DFT results

According to r2SCAN+U, Pu$_3$Br$_3$F$_5$ (P-62m) has a 6d orbital population per Pu atom (occupied states) of 0.9, an occupied Pu 6d band centre relative to E$_F$ of -6.52 eV, a 5f orbital population per Pu atom (occupied states) of 5.5, an occupied Pu 5f band centre relative to E$_F$ of -1.77 eV, a 4p orbital population per Br atom (occupied states) of 5.3 and an occupied Br 4p band centre relative to E$_F$ of -4.21 eV.
At the r2SCAN level, ScAgAuIn (F-43m) shows a 5s orbital population per In atom (occupied states) of 1.3, an occupied In 5s band centre relative to E$_F$ of -6.32 eV, a 5p orbital population per In atom (occupied states) of 2.8 and an occupied In 5p band centre relative to E$_F$ of -3.12 eV.
At the r2SCAN+rVV10 level, Cs$_4$Rb$_3$AgCl$_8$ (C2/m) shows a 5p orbital population per Cs atom (occupied states) of 6.0, a DOS-weighted average of E − E$_{VBM}$ over occupied Cs 5p states of -7.04 eV, a 4p orbital population per Rb atom (occupied states) of 6.0, a DOS-weighted average of E − E$_{VBM}$ over occupied Rb 4p states of -9.18 eV, a 4d orbital population per Ag atom (occupied states) of 10 and a DOS-weighted average of E − E$_{VBM}$ over occupied Ag 4d states of -1.27 eV.
At the r2SCAN level, Tl$_2$BaIrO$_6$ (Pmn2$_1$) shows a 5d orbital population per Ir atom (occupied states) of 6.3, an occupied Ir 5d band centre relative to E$_F$ of -4.10 eV, a 2p orbital population per O atom (occupied states) of 4.9 and an occupied O 2p band centre relative to E$_F$ of -3.61 eV.
At the r2SCAN level, Pd$_6$GaTe (P4/mmm) shows a 5s orbital population per Te atom (occupied states) of 1.8, an occupied Te 5s band centre relative to E$_F$ of -12.45 eV, a 5p orbital population per Te atom (occupied states) of 3.8 and an occupied Te 5p band centre relative to E$_F$ of -5.47 eV.
At the r2SCAN+rVV10 level, TlTaOBr$_4$ (C2) shows a 2p orbital population per O atom (occupied states) of 4.8, a DOS-weighted average of E − E$_{VBM}$ over occupied O 2p states of -3.76 eV, a 4p orbital population per Br atom (occupied states) of 5.3 and a DOS-weighted average of E − E$_{VBM}$ over occupied Br 4p states of -2.06 eV.
At the r2SCAN level, Cr2Rh2N (R-3m) shows a 3d orbital population per Cr atom (occupied states) of 4.7, an occupied Cr 3d band centre relative to E$_F$ of -2.75 eV, a 4d orbital population per Rh atom (occupied states) of 8.2, an occupied Rh 4d band centre relative to E$_F$ of -2.89 eV, a 2p orbital population per N atom (occupied states) of 4.1 and an occupied N 2p band centre relative to E$_F$ of -5.90 eV.
According to r2SCAN+rVV10, Cs$_2$AgAsI$_6$ (Fm-3m) has a 5p orbital population per Cs atom (occupied states) of 6.0, a DOS-weighted average of E − E$_{VBM}$ over occupied Cs 5p states of -7.91 eV, a 4d orbital population per Ag atom (occupied states) of 9.8, a DOS-weighted average of E − E$_{VBM}$ over occupied Ag 4d states of -3.67 eV, a 4s orbital population per As atom (occupied states) of 2.0 and a DOS-weighted average of E − E$_{VBM}$ over occupied As 4s states of -10.59 eV.
At the r2SCAN level, LaZn2Al5 (Immm) shows a 3p orbital population per Al atom (occupied states) of 2.3 and an occupied Al 3p band centre relative to E$_F$ of -4.09 eV.
According to r2SCAN+U, HgNiO$_2$ (R-3m) has a 5d orbital population per Hg atom (occupied states) of 9.6, a DOS-weighted average of E − E$_{VBM}$ over occupied Hg 5d states of -7.46 eV, a 3d orbital population per Ni atom (occupied states) of 8.2, a DOS-weighted average of E − E$_{VBM}$ over occupied Ni 3d states of -2.65 eV, a 2p orbital population per O atom (occupied states) of 5.1 and a DOS-weighted average of E − E$_{VBM}$ over occupied O 2p states of -3.16 eV.
At the r2SCAN level, Ca$_3$RhIn (Fmmm) shows a 4d orbital population per Rh atom (occupied states) of 9.0, an occupied Rh 4d band centre relative to E$_F$ of -1.75 eV, a 5s orbital population per In atom (occupied states) of 1.5, an occupied In 5s band centre relative to E$_F$ of -5.34 eV, a 5p orbital population per In atom (occupied states) of 3.0 and an occupied In 5p band centre relative to E$_F$ of -1.50 eV.
At the r2SCAN+U level, Np$_2$O$_4$F (C2/m) shows a 2p orbital population per F atom (occupied states) of 5.4 and an occupied F 2p band centre relative to E$_F$ of -4.39 eV.